Computed values

MoSe2Te4V2 in #156 by r2SCAN+rVV10 -> calculated band gap 0.22 eV
AuBF5 in P4/n by rVV10 (remark: doubtful: a missing or small moment may come from starting with too little spin, or none) -> calculated band gap 0.00 eV
CCuNTe in #186 by TPSSh -> calculated band gap 2.17 eV
C54H58Sn2 in #2 by PBE0 -> calculated band gap 1.61 eV
Ti5ZnTl2 in I4/mmm by MS2 -> calculated band gap 0.00 eV
Pt4Rb2S5Se in #8 by r2SCANh -> calculated band gap 1.99 eV
As4Tb3Zr in #65 by HSE06 -> calculated band gap 0.00 eV
S (sulfur) in #14, at p = 2 GPa by r2SCAN+D3(BJ) -> calculated band gap 2.31 eV; vs lab value: S (Fddd) at ambient pressure: band gap = 2.65 eV (298 K)